First-principles data

formula  space group  method  result
Na2TlGaSe6  Cm  PBEsol  density 5.215 g/cm³; ⟨dNN⟩ 2.656 Å; lattice constant a 9.184 Å; lattice parameter b 7.367 Å; lattice constant c 7.533 Å; conventional-cell β 97.26 deg
Ru2CoAl4  R-3m, rhombohedral  r2SCAN  density 6.200 g/cm³; ⟨dNN⟩ 2.503 Å; lattice constant a 4.144 Å; lattice constant c 19.93 Å; average Ru-site bond length (11 nearest neighbors) 2.625 Å